Simulation summary

Crystal  Symmetry  Method  Calculated smallest valence-to-conduction band separation at the same k-point [eV]  ρ_calc [g/cm3]  ΔE vs. competing phases [meV atom⁻¹]
CaSbO2I  #63  r²SCANh  4.13  5.20  -35